We ran hybrid DFT (HSE06) on Ga on Si's site next to Sc on Si's site in 4H-SiC [P63mc] (4H polytype, charge -1, spin 1/2, on the hexagonal site of Si and the quasi-cubic site of Si, about Cs symmetry, nucleus: Ga with 4 C at 1.98 to 2.00 Å, part of the defect, 2.0 Å from the atom with the most spin) (remark: the isotropic part lacks core polarization) and found that its isotropic ⁶⁹Ga hyperfine coupling a is -88.5 MHz and its axial ⁶⁹Ga hyperfine coupling b (A∥ = a + 2b) is 4.32 MHz.